DFT results

formula & space group & system & theory & remark & result & measured \\
\hline
WTaAs2 & #38 & - & HSE06 & - & calculated band gap 0.00 eV & - \\
CoAgRu & P2/m & - & MACE-MPA-0 (machine-learned potential) & - & volume 14.3 Å³ per atom & - \\
CoLaO3(100) surface & #62 & 5.3 Å film & HSE06 & - & calculated smallest direct gap 2.716 eV & bulk CoLaO3 (perovskite, R-3c): band gap = 0.8 eV (approximate value) \\
Ru4WTi3(11-20) surface & #166 & 6.5 Å film & HSE06 & - & density of states within about 0.2 eV of the Fermi level 0.536 states/eV per atom & - \\
CoFe6MnB4 & #35 & - & r²SCAN & - & density of states within about 0.4 eV of the Fermi level 0.469 states/eV per atom; spin polarisation near the Fermi level -34.83 %; largest spin moment on one atom 2.829 μB & - \\
Ti8C3N4 & #12 & substitutional silicon on the carbon site (Si_C) (site 2 of 2), 1 in 6 & MS0 & doubtful: it includes the strain energy of another functional's geometry & substitution energy 4.50 eV & - \\
CuIrS2 & R-3m & (11-20) surface, 3.6 Å film & HSE06 & - & calculated band gap 0.00 eV & - \\
ZnSrBaP2 & #36 & - & r²SCAN & - & mean electron effective mass 0.35 electron masses & - \\
ZrIrP & Pnma & Te substituting for P, 1 in 8 & PBEsol & - & density of states within about 0.4 eV of the Fermi level 0.336 states/eV per atom & - \\
RhY2Mg & #123 & neutral vacancy on the rhodium sublattice (V_Rh), 32-atom cell & N12 & - & density of states within about 0.4 eV of the Fermi level 0.815 states/eV per atom & - \\
Mo2TaSeS5 & #8 & - & r2SCAN+D3(BJ) & - & volume 18.7 Å³ per atom & - \\
CrCoP2(010) surface & #11 & 6.1 Å film & LDA & doubtful: it includes the strain energy of another functional's geometry & surface energy 2.57 J/m² & - \\
Fe2Pt & Fd-3m & neutral Fe vacancy, 24-atom cell & PBEsol+DMFT & - & largest lasting moment of a d shell in the paramagnet 2.386 μB; largest instantaneous moment of a d shell 2.694 μB & - \\
Sn3ZrS4Se4 & #12 & - & PBEsol & - & bulk modulus 36 GPa & - \\
TaHf4VC6 & #1 & neutral vacancy on the carbon sublattice (v_C) (next to 4 Hf and 2 V), 36-atom cell, from the pure elements & PET-OMAD-S (machine-learned potential) & - & formation energy 0.70 eV & - \\
Ag2YLa(110) surface & #225 & 7.8 Å film & SOGGA & - & work function 3.03 eV & - \\
ScNiCu & I4mm & (110) surface, 11.3 Å film & HSE06 & - & density of states within about 0.2 eV of the Fermi level 0.450 states/eV per atom & - \\
SrTeO4 & - & (100) slab, about 8 Å thick & vdW-DF3-opt2 & - & electron affinity 5.44 eV & - \\
AuCuSi & F-43m & (110) surface, 4.0 Å film & r²SCAN & - & calculated band gap 0.00 eV & - \\
La3ScZn4 & P4/mmm & neutral Zn vacancy (5-fold site), 32-atom cell & optB88-vdW & - & density of states within about 0.4 eV of the Fermi level 0.987 states/eV per atom & - \\
Ga3ZnY(100) surface & #107 & 8.3 Å film & HSE06 & - & calculated band gap 0.00 eV & - \\
FeSi4P4 & #1 & - & SevenNet-l3i5 (machine-learned potential) & - & volume 16.0 Å³ per atom & - \\
BiRh2MgO6 & #146 & neutral rhodium on the bismuth site (Rh_Bi), 40-atom cell & SCAN & doubtful: the average over energy may be far from the value at the Fermi level itself, and can even change the other way & density of states within about 0.4 eV of the Fermi level 0.294 states/eV per atom & - \\
ordered Ge0.75Si0.25 & #160 & - & r²SCAN & - & calculated widest gap near the Fermi level 0.722 eV; calculated gap between filled and empty levels 0.722 eV & - \\